DFT-PBE predicts that a two-dimensional structure of NbSe$_{2}$ has a vacuum work function of 5.5 eV.
DFT-PBEsol gives cubic Al$_{2}$CoIr (space group Fm-3m, No. 225) a cell parameter a of 5.840 Å, a D$_{calc}$ of 10.17 g/cm^3, an avg. NN distance r$_{NN}$ of 2.529 Å and a smallest interatomic separation of 2.529 Å.
DFT-PBEsol gives CrAlB3 (space group Cm) an atomic volume of 9 Å^3/atom.
PBEsol+D3(BJ) predicts that Ge2PbSiN4O2 (space group P1) (remark: doubtful: the cell and its end members may not have kept one structure) has an E$_{mix}$ (ref. GeSiN$_{2}$O and GePbN$_{2}$O, both Cm) of -1.964 meV per atom.
Experimentally, bulk TiSi (Pnma) has a band gap of 0 eV (metallic, no gap). DFT-PBE gives the (010) surface of FeB-type TiSi (space group Pnma) (7.3 Å film) a theoretical band gap of 0.0 eV.
PBE+SOC predicts that monoclinic AlAs$_{3}$In$_{4}$Sb$_{2}$ (space group C2, No. 5) (remark: doubtful: it includes the strain energy of another functional's geometry) has an E$_{mix}$ (ref. In$_{4}$AlSb$_{5}$ and In$_{4}$AlAs$_{5}$, both I-4) of 13.30 meV per atom.
DFT-PBE gives a neutral $\mathrm{V_{Ga}}$ center (site 5 of 5) in trigonal ordered Ga$_{0.625}$Al$_{0.375}$N (space group P3m1, No. 156) (48-atom cell, from the pure elements) a formation energy E$_{f}$ of 7.0 eV.
DFT-PBEsol predicts that a $\mathrm{Sb_{Se}}$ center in trigonal Se (space group P3$_{1}$21, No. 152) (1 in 27) has a cell parameter a of 4.041 Å, a lattice parameter c of 5.151 Å, an average bond length at the dopant site (2 nearest neighbors) of 2.672 Å and a relative change in mean atomic volume of 1.062 %.
DFT-r2SCAN predicts that a neutral $\mathrm{Li_{i}}$ center in 2H-CSi (space group P6$_{3}$mc, No. 186) (under +1.5% of biaxial strain in the (0001) plane, 36-atom cell, C-rich) (remark: doubtful: it includes the strain energy of another functional's geometry) has a formation energy E$_{f}$ of 3.2 eV.
HSE06+D3(BJ) gives monoclinic InN$_{5}$Sc$_{2}$Y$_{2}$ (space group C2/m, No. 12) a theoretical width of the largest electronic gap close to E$_{F}$ of 1.760 eV and a theoretical E$_{gap}$ (HOMO-LUMO) of 1.760 eV.
HSE06@PBE predicts that the (110) surface of chalcopyrite AgInS2 (space group I-42d) (4.1 Å film) has a conduction band minimum below the vacuum level of 3.8 eV.
DFT-PBE predicts that a $\mathrm{Bi_{Ta}}$ center (3-fold site) in hexagonal N$_{3}$NbTa$_{2}$ (space group P-6, No. 174) (16.7% Bi) has an average DOS within approximately ±0.4 eV of the Fermi level of 0.231 states/eV per atom.
PBE+D3(BJ) predicts that a $\mathrm{Se_{S}}$ center (site 2 of 3) in trigonal NbS$_{3}$TeW (space group P3m1, No. 156) (1 in 12) has a cell parameter a of 3.275 Å, a lattice parameter c of 12.68 Å, an average bond length at the dopant site (3 nearest neighbors) of 2.553 Å and a relative change in mean atomic volume of 2.111 %.
DFT-PBEsol gives a neutral $\mathrm{V_{In}}$ center (site 1 of 3) in rhombohedral ordered In$_{1.5}$Al$_{0.5}$O$_{3}$ (space group R3, No. 146) (40-atom cell) a net spin magnetic moment per cell of 3 μB and a largest atomic spin magnetic moment of 0.519 μB.
PBE+D3 predicts that the (010) surface of GaAlP2 (space group Pmc21) (20.2 Å film) (remark: doubtful: it includes the strain energy of another functional's geometry) has a γ$_{surf}$ of 0.8 J m⁻².
DFT (LDA) gives a $\mathrm{Fe_{Ta}}$ center in hexagonal MoS$_{2}$Se$_{2}$Ta (space group P-6m2, No. 187) (1 in 4) (remark: doubtful: it includes the strain energy of another functional's geometry) a substitution energy E$_{sub}$ of 1.6 eV.